Calculated properties

Na$_{2}$LaReN$_{4}$ (space group Pmn2$_{1}$); r²SCAN; m$_{h}$* (∥ a): 1.9 m₀; hole mass parallel to the c-axis: 4.9 m₀; hole effective mass along [010]: 5.8 m₀
SrCaCr(PO$_{4}$)$_{2}$ (space group P-1); r2SCAN+U; m$_{h}$* (∥ a): 13 m₀
Ca$_{3}$Si$_{4}$ (space group P6$_{3}$/m); r²SCAN; m* of holes parallel to the (001) plane: 1.3 m₀; hole mass parallel to the c-axis: 0.96 m₀
Sc$_{2}$OSe$_{2}$ (space group Ibam); r²SCAN; hole mass parallel to the c-axis: 0.21 m₀; hole effective mass along [010]: 0.36 m₀; m$_{h}$* (∥ a): 0.69 m₀
Na$_{3}$LiU$_{3}$Se$_{8}$ (space group R-3m); r2SCAN+rVV10; m* of holes parallel to the (001) plane: 2.7 m₀
Rb$_{2}$KTl$_{3}$F$_{6}$ (space group C2/m); r²SCAN; hole effective mass along [010]: 3.2 m₀; hole mass along an axis tilted 29° from [101]: 4.2 m₀; hole mass along an axis tilted 13° from [10−1]: 20 m₀
BaLaAgSe$_{3}$ (space group Pnma); r2SCAN+rVV10; hole mass parallel to the c-axis: 0.53 m₀; hole effective mass along [010]: 1.2 m₀; m$_{h}$* (∥ a): 1.4 m₀
CsRe$_{3}$Se$_{4}$Br$_{2}$ (space group P2$_{1}$/c); r2SCAN+rVV10; hole effective mass m$_{h}$* at 7° from the (100) normal: 1.4 m₀; m* of holes at 7° from the c-axis: 5.2 m₀
LaAgTa$_{2}$O$_{7}$ (space group I-4m2); r²SCAN; m* of holes parallel to the (001) plane: 6.4 m₀; hole mass parallel to the c-axis: 11 m₀
IrSe$_{2}$F (space group C2/m); r²SCAN; hole mass along an axis tilted 5° from [10−1]: 0.35 m₀; hole effective mass along [010]: 0.62 m₀; hole mass along an axis tilted 14° from [101]: 2.9 m₀
SmHCl$_{2}$ (space group R3m); r2SCAN+rVV10; m* of holes parallel to the (001) plane: 1.9 m₀; hole mass parallel to the c-axis: 1.4 m₀
BaSr$_{2}$Mn$_{2}$Si$_{4}$O$_{14}$ (space group C2); r2SCAN+U; m* of holes at 4° from the c-axis: 4.6 m₀
Mn(SO$_{4}$)F (space group C2/c); r2SCAN+U; hole mass along an axis tilted 4° from [101]: 1.6 m₀; hole effective mass along [010]: 4.9 m₀; hole mass along an axis tilted 3° from [10−1]: 5.2 m₀
Rb2Nd2HfS6 (space group C2/m); r2SCAN+rVV10; hole effective mass along [010]: 0.62 m₀; m$_{h}$* (∥ a): 0.77 m₀; hole effective mass perpendicular to the ab plane: 16 m₀
TiSi$_{2}$O$_{6}$ (space group Pbca); r²SCAN; hole mass parallel to the c-axis: 2.0 m₀; m$_{h}$* (∥ a): 2.7 m₀; hole effective mass along [010]: 37 m₀
C8H12Br2O (space group P-1); r2SCAN+rVV10; hole mass along an axis tilted 16° from [11−1]: 4.0 m₀; hole mass along an axis tilted 9° from [1−10]: 5.5 m₀; hole mass along an axis tilted 9° from [111]: 39 m₀
perovskite SrBiO$_{3}$; r²SCAN; hole effective mass along [010]: 0.61 m₀; m$_{h}$* (∥ a): 0.82 m₀; hole effective mass perpendicular to the ab plane: 8.7 m₀
GdTa3O9 (space group P21/m); r²SCAN; hole effective mass along [010]: 1.8 m₀; hole effective mass at 19° from the normal to the ab plane: 3.6 m₀; hole eff. mass (19° from a): 12 m₀
LaPr$_{2}$NdN$_{4}$ (space group P2/m); r²SCAN; hole mass along an axis tilted 2° from [10−1]: 0.26 m₀; hole effective mass along [010]: 0.54 m₀; hole mass along an axis tilted 2° from [101]: 0.56 m₀
RbNaRuO3 (space group C2/c); r²SCAN; m* of holes at 14° from the c-axis: 1.8 m₀; hole effective mass along [010]: 8.1 m₀; hole effective mass m$_{h}$* at 14° from the (100) normal: 8.2 m₀
BaHo2Te4 (space group Pnma); r2SCAN+rVV10; m$_{h}$* (∥ a): 0.24 m₀; hole mass parallel to the c-axis: 0.91 m₀; hole effective mass along [010]: 1.5 m₀
PtC10N2H8Cl2F2 (space group P-1); r2SCAN+rVV10; hole mass along an axis tilted 19° from [110]: 35 m₀; hole mass along an axis tilted 18° from [1−1−1]: 47 m₀
MnP$_{2}$O$_{8}$ (space group C2/c); r2SCAN+U; m* of holes at 12° from the c-axis: 8.8 m₀; hole effective mass along [010]: 18 m₀; hole effective mass m$_{h}$* at 12° from the (100) normal: 20 m₀
Ca2Ir3O8 (space group C2/m); r²SCAN; hole effective mass along [010]: 2.1 m₀; m* of holes at 3° from the c-axis: 8.1 m₀; hole effective mass m$_{h}$* at 3° from the (100) normal: 17 m₀